Simulation summary

ωB97M-V/SMD//B3LYP-D4 run on the fourth transition state in the aqueous cleavage of the Si-N bond of SiF3-NHSiH3 (a cluster model of silicon nitride) by H3PO4, 6 further explicit waters, etchant at 1 mol/L, associative path; at this point: H transfer finished: Si-N WBO (bond to leaving group) = 0.43, partial charge on the central Si from IAO population analysis = 1.93 e, IAO charge q(N) of the leaving atom = -0.93 e
LAK on r2SCAN geometries run on amorphous In-Ga oxide (In:Ga = 1:2), Ga atom (bonded to 5 O; 3.10 Å from the defect) at interstitial H (charge +1; as a hydroxyl; nearest metals Ga at 2.3 Å, In at 2.7 Å, Ga at 3.1 Å, In at 3.3 Å and Ga at 3.3 Å) (remark: such values missed their lab check; a learned potential made the glass) finished: nuclear quadrupole coupling constant C_Q of ⁷¹Ga = -21.8 MHz
rev-vdW-DF2 run on an adlayer of MoO3 on Mo(111), 1.2 nm² cell finished: work function for an areal density of 0.8 adsorbates per nm² = 4.69 eV, adsorbate Bader charge, averaged over the adlayer, at 0.8 adsorbates/nm² = -1.41 e, work function for an areal density of 1.7 adsorbates per nm² = 5.12 eV, adsorbate Bader charge, averaged over the adlayer, at 1.7 adsorbates/nm² = -1.66 e, work function for an areal density of 2.5 adsorbates per nm² = 5.50 eV, adsorbate Bader charge, averaged over the adlayer, at 2.5 adsorbates/nm² = -1.56 e
r2SCAN-D4/SMD//B3LYP-D4 run on breaking of the silicon-silicon bond in Si(OH)3-SiH2F (a molecular model of silicon) by the OH⁻ ion in water, 3 additional explicit water molecules, 1 M etchant, associative mechanism (remark: this method missed its lab check) finished: Gibbs free energy of association of the separated reactants into the reactant complex at 25 °C = -26.3 kJ/mol, ΔG‡(TS1) vs. separated reactants (Si–O formation + H transfer, 25 °C) = 21.2 kJ/mol, relative Gibbs energy of intermediate 1 (adduct, 25 °C, separated reactants = 0) = 2.2 kJ/mol, Gibbs free energy of TS2 (Si–Si bond cleavage) relative to the separated reactants at 25 °C = 26.1 kJ/mol, Gibbs free energy of the second intermediate (bond cleaved, new group on the central atom) relative to the separated reactants at 25 °C = -27.6 kJ/mol, ΔG(TS3, H transfer) vs. separated reactants at 25 °C = -32.5 kJ/mol
ωB97M-V//r2SCAN+rVV10 run on fluorinated beta-Ga2O3(010), 11.6 F/nm², ligand transfer F* + CH3COCl → Cl* + CH3COF, which hands Cl to a top Ga atom (originally bonded to 3 F and 2 O), surface unit cell of 1.37 nm² (remark: not checked against measurements; the surface is metastable, as it has a lower form) finished: ΔE_min of the bound states found relative to the separated reactants = -1.70 eV
r2SCAN+rVV10 run on bare monoclinic HfO2(001), surface Hf atom (bonded to 6 O and H; 1.2 Å below the adsorbate-free surface's top heavy atom) beside intact adsorbed Si2H6, coverage 0.95 per nm² (remark: the surface is metastable, as it has a lower form; at best metastable, as a reacted form is lower; a bond of the surface opens) finished: minimum bond distance r_min(Hf–O) = 1.99 angstrom, max. Hf-O bond distance = 2.28 angstrom, bonded Hf–H distance = 2.19 angstrom
r²SCAN run on N_2O≡Si• dangling bond with added Cl, near the Si2N2O/Si(001) interface, 3.5 Å from interface 1 on the amorphous Si2N2O side (remark: one site in one model; the site was built around H, so may be tight; a lower structure may be missing; not checked against measurements) finished: binding energy of Cl relative to a free Cl atom (positive if bound), charge state 0 before and after binding = 3.67 eV, energy required to remove Cl as a free atom with EF at the top of the Si valence band = 3.67 eV, Cl detachment energy to a free atom (electron chemical potential at Si midgap, positive if bound) = 3.67 eV, binding energy relative to an isolated Cl atom with the Fermi level at the Si conduction band minimum (positive = bound) = 3.67 eV
r2SCAN with HSE06 band edges + a polaron self-interaction correction run on wurtzite BeO in P63mc, Sr_Be defect (remark: the carriers may be the host's own; the host's gap may be too narrow) finished: (+/0) donor level above the valence band = 1.50 eV, (+/0) donor level below the conduction band = 8.06 eV